| Formula | Space group | Theory | Result |
|---|---|---|---|
| KPu2Cl6 | P-31m | r2SCAN+rVV10 | density 4.23 g/cm³ |
| Ag3Ga4 | P-1 | r2SCAN | elastic constant (C44) 26.3 GPa; elastic constant (C55) 12.4 GPa; elastic constant (C66) 27.3 GPa; elastic constant (C14) 3.0 GPa; elastic constant (C15) -0.7 GPa; elastic constant (C16) -0.8 GPa |
| C18H36F6N4NiO6S4 | P-1 | HSE06 | calculated least direct gap 4.03 eV; calculated band gap with spin-orbit coupling 4.02 eV |
| Ba2YFe3O8 | P4/mmm | r2SCAN+U | volume 13.0 Å³ per atom |